Task: estimate the r²SCAN result for LaY2GaO6 (space group Pmmm).
Answer: formation energy per atom -3.19 eV/atom

Task: estimate the r²SCAN+U result for NiTiMoO6 (space group Cm).
Answer: formation energy per atom -2.15 eV/atom

Task: estimate the r²SCAN result for Mn4C3N (space group P-6m2).
Answer: formation energy per atom 0.17 eV/atom

Task: estimate the r²SCAN+U result for Na5MnOF5 (space group R3m).
Answer: formation energy per atom -2.76 eV/atom